Computed values

## Mo (space group Im-3m, no. 229), (100) cleavage with Te replacing Mo atoms at the fracture plane, Γ_Te = 2.52 nm⁻² (1 per 4 primitive 2D cells), cell charge q = 0, cleaved between atomic planes spaced by 1.58 Å
PBEsol on rescaled r2SCAN geometries results
remark: the same calculation in r2SCAN missed its lab check; may be of another magnetic state
segregation energy per Te atom from the bulk to the relaxed fracture surface (negative for an embrittler): -3.45 eV
relative change in relaxed cleavage energy compared with the pristine crystal: -19.9 %